When a C atom (bonded to 3 H and Ga, and to Hf of the surface) of intact adsorbed GaMe3 on amorphous HfO$_{2}$ surface at a coverage of 6.7 F atoms per nm² (surface coverage 0.84 nm⁻²) is calculated with PBEsol ΔSCF on r2SCAN+rVV10 geometries (remark: its lab check passed, but had no case like this; one small patch, and a learned potential made the glass; the surface is metastable, as it has a lower form), the E$_{B}$(C 1s) (adsorbate-free surface E$_{vac}$ = 0, calibrated to one experimental line) is 289.40 eV.